Calculated properties

Co8P8Te5Se3 (P1), -2% biaxial strain in the (001) plane | DFT-r2SCAN | hole effective mass m$_h$* harmonically averaged over directions: 0.466 m₀ | strain energy: 14.03 meV per atom | average in-plane stress (σ$_{xx}$ + σ$_{yy}$)/2 (tensile > 0): -7.308 GPa
C$_{48}$H$_{20}$I$_4$ (P$\bar{1}$, triclinic) | HSE06+D3(BJ) (remark: doubtful) | hole effective mass m$_h$* harmonically averaged over directions: 4.110 m₀
LaYSiN$_2$O$_2$ (P3m1, trigonal) | DFT (LDA) | hole effective mass m$_h$* harmonically averaged over directions: 1.711 m₀
Sr2MgTe3 (P-3m1) | WC | hole effective mass m$_h$* harmonically averaged over directions: 0.311 m₀ | shear modulus (VRH average): 23.08 GPa | isotropic Young's modulus in the Voigt–Reuss–Hill (VRH) scheme: 58.44 GPa | second-order elastic constant C$_{11}$: 67.44 GPa | second-order elastic constant C$_{12}$: 25.63 GPa